Calculated properties

| formula | symmetry | theory | remark | result |
|---|---|---|---|---|
| Cd2HfTiO6 | R3 | HSE | - | density 7.275 g/cc; average nearest-neighbour interatomic distance 2.015 Å; a 5.375 Å; lattice parameter c 14.97 Å; average distance d<sub>avg</sub> from Hf to the 6 nearest atoms 2.078 Å; average distance d<sub>avg</sub> from Ti to the 6 nearest atoms 1.983 Å |
| Cu<sub>2</sub>Co<sub>4</sub>Nb<sub>3</sub>Ti | Amm2, no. 38 | r²SCAN | - | density 8.390 g/cc; average nearest-neighbour interatomic distance 2.445 Å; a 2.959 Å; b-axis lattice constant 9.635 Å; lattice parameter c 9.572 Å; average distance d<sub>avg</sub> from Ti to the 6 nearest atoms 2.481 Å |
| Pt2Se3S | P-3m1 | r2SCAN+D3(BJ) | - | density 8.902 g/cc; average nearest-neighbour interatomic distance 2.459 Å; a 7.357 Å; lattice parameter c 5.247 Å; average distance d<sub>avg</sub> from S to the 3 nearest atoms 2.398 Å; average distance d<sub>avg</sub> from Se to the 3 nearest atoms 2.510 Å |
| Zn<sub>6</sub>Te<sub>5</sub>Se | I222, no. 23 | r²SCAN | - | density 6.139 g/cc; average nearest-neighbour interatomic distance 2.617 Å; a 4.275 Å; b-axis lattice constant 7.310 Å; lattice parameter c 19.20 Å; average distance d<sub>avg</sub> from Te to the 4 nearest atoms 2.684 Å |
| Pt<sub>4</sub>Pd<sub>2</sub>Fe<sub>2</sub>V | Cm, no. 8 | r²SCAN | doubtful | density 14.85 g/cc; average nearest-neighbour interatomic distance 2.628 Å; a 11.37 Å; b-axis lattice constant 3.889 Å; lattice parameter c 8.146 Å; conventional-cell β 134.1 degrees |
| SnGe<sub>2</sub>SiTe<sub>4</sub>S<sub>4</sub> | P2, no. 3 | GGA-PBEsol | - | density 4.384 g/cc; average nearest-neighbour interatomic distance 2.343 Å; a 5.718 Å; b-axis lattice constant 9.889 Å; lattice parameter c 6.235 Å; conventional-cell β 90.47 degrees |
| CuLiY<sub>2</sub>Ba<sub>2</sub>Se<sub>6</sub> | Pm, no. 6 | GGA-PBEsol | - | density 5.235 g/cc; average nearest-neighbour interatomic distance 2.724 Å; a 8.686 Å; b-axis lattice constant 4.139 Å; lattice parameter c 9.114 Å; conventional-cell β 105.2 degrees |
| Zr<sub>4</sub>Hf<sub>2</sub>CO<sub>2</sub> | C2/m, no. 12 | r²SCAN | - | density 8.821 g/cc; average nearest-neighbour interatomic distance 2.270 Å; a 5.680 Å; b-axis lattice constant 9.752 Å; lattice parameter c 5.206 Å; conventional-cell β 90.53 degrees |